V₂O₅ (vanadium oxide) [C2/m, no. 12], Oᵢ
functional: r2SCAN+rVV10 with HSE06 band edges
remark: further charges may be stable
transition level above valence band (+2/0): 1.83 eV
transition level below conduction band (+2/0): 1.31 eV
transition level above valence band (0/-2): 2.71 eV
transition level below conduction band (0/-2): 0.42 eV